Calculated properties

PBEsol+DMFT run on NiSiP2 [P3m1, no. 156], silicon-site gallium, 1 out of 9 finished: largest lasting moment of a d shell in the paramagnet = 0.079 μB, largest instantaneous moment of a d shell = 1.022 μB
PBEsol+DMFT run on Cu2C3S3 [P-1, no. 2] finished: largest lasting moment of a d shell in the paramagnet = 0.031 μB, largest instantaneous moment of a d shell = 0.463 μB
PBEsol+DMFT run on PdRuZr2 [P4/mmm, no. 123], ruthenium-site silver, 1 out of 8 finished: largest lasting moment of a d shell in the paramagnet = 0.087 μB, largest instantaneous moment of a d shell = 1.484 μB
PBEsol+DMFT run on Mn3Co2Pt3Ni4 [P4mm], Ag substituting for Ni (next to 4 Mn, 4 Ni and 4 Pt), 12.5% Ag finished: largest lasting moment of a d shell in the paramagnet = 3.791 μB, largest instantaneous moment of a d shell = 3.908 μB
PBEsol+DMFT run on CrCuBaTe3 [P21/m, no. 11], neutral barium vacancy, 24-site supercell finished: largest lasting moment of a d shell in the paramagnet = 3.509 μB, largest instantaneous moment of a d shell = 3.700 μB
PBEsol+DMFT run on Rh7Cr [Fm-3m, no. 225], neutral rhodium antisite on the chromium site, 32-site supercell (remark: doubtful: differences from other cells or methods may come from unequal k-meshes, smearings or other settings) finished: largest lasting moment of a d shell in the paramagnet = 1.699 μB, largest instantaneous moment of a d shell = 2.669 μB
PBEsol+DMFT run on CoMnVSi [F-43m, no. 216], vanadium-site titanium, 1 out of 8 finished: largest lasting moment of a d shell in the paramagnet = 0.523 μB, largest instantaneous moment of a d shell = 1.828 μB
PBEsol+DMFT run on Co7Ti4Ge6 [Im-3m, no. 229], cobalt-site arsenic (6-fold site), 1 out of 14 finished: largest lasting moment of a d shell in the paramagnet = 0.220 μB, largest instantaneous moment of a d shell = 1.621 μB
PBEsol+DMFT run on Cu3BaO4 [Cmmm, no. 65] finished: largest lasting moment of a d shell in the paramagnet = 0.462 μB, largest instantaneous moment of a d shell = 0.909 μB
PBEsol+DMFT run on MnS2 [P63mc] finished: largest lasting moment of a d shell in the paramagnet = 2.819 μB, largest instantaneous moment of a d shell = 3.109 μB
PBEsol+DMFT run on Fe7Ni3 [C2/m] finished: largest lasting moment of a d shell in the paramagnet = 1.613 μB, largest instantaneous moment of a d shell = 2.288 μB, mass enhancement of the quasiparticles = 3.386
PBEsol+DMFT run on PtPdSb2 [P-3m1, no. 164] finished: largest lasting moment of a d shell in the paramagnet = 0.025 μB, largest instantaneous moment of a d shell = 0.712 μB, mass enhancement of the quasiparticles = 1.010
PBEsol+DMFT run on ScFeGe [P4/nmm], neutral Sc vacancy, 24-atom cell finished: largest lasting moment of a d shell in the paramagnet = 1.923 μB, largest instantaneous moment of a d shell = 2.395 μB
PBEsol+DMFT run on NbPd6Zn [P4/mmm], neutral Zn vacancy, 32-atom cell finished: largest lasting moment of a d shell in the paramagnet = 0.100 μB, largest instantaneous moment of a d shell = 1.745 μB
PBEsol+DMFT run on AlRu4Ti5 [P4/mmm, no. 123] finished: largest lasting moment of a d shell in the paramagnet = 0.141 μB, largest instantaneous moment of a d shell = 1.615 μB, mass enhancement of the quasiparticles = 1.173
PBEsol+DMFT run on CrTi2Zr2N5(110) surface [I4mm, no. 107], film thickness 4.4 Å (remark: not the ground state) finished: largest lasting moment of a d shell in the paramagnet = 3.617 μB, largest instantaneous moment of a d shell = 3.781 μB
PBEsol+DMFT run on MnK2H6(110) surface [Fm-3m, no. 225], film thickness 11.4 Å finished: largest lasting moment of a d shell in the paramagnet = 3.272 μB, largest instantaneous moment of a d shell = 3.431 μB
PBEsol+DMFT run on Au4Nb [I4/m, no. 87] finished: largest lasting moment of a d shell in the paramagnet = 0.468 μB, largest instantaneous moment of a d shell = 1.843 μB, mass enhancement of the quasiparticles = 1.239
PBEsol+DMFT run on CsMnBiCl6 [P312], neutral Cs interstitial, 27-atom cell finished: largest lasting moment of a d shell in the paramagnet = 4.856 μB, largest instantaneous moment of a d shell = 4.870 μB
PBEsol+DMFT run on ZrMnY2S6 [R3, no. 146], neutral interstitial sulfur, 30-site supercell finished: largest lasting moment of a d shell in the paramagnet = 4.750 μB, largest instantaneous moment of a d shell = 4.777 μB
PBEsol+DMFT run on SrMnPdAs2 [I-4m2], (100) surface, 8.3 Å film finished: largest lasting moment of a d shell in the paramagnet = 3.232 μB, largest instantaneous moment of a d shell = 3.430 μB
PBEsol+DMFT run on MnMoWV [F-43m, no. 216], neutral tungsten antisite on the manganese site, 32-site supercell finished: largest lasting moment of a d shell in the paramagnet = 0.250 μB, largest instantaneous moment of a d shell = 1.990 μB
PBEsol+DMFT run on TiMnCo4 [F-43m] finished: largest lasting moment of a d shell in the paramagnet = 3.560 μB, largest instantaneous moment of a d shell = 3.715 μB
PBEsol+DMFT run on PdPtFe2(110) surface [P4/mmm, no. 123], film thickness 3.8 Å finished: largest lasting moment of a d shell in the paramagnet = 2.893 μB, largest instantaneous moment of a d shell = 3.009 μB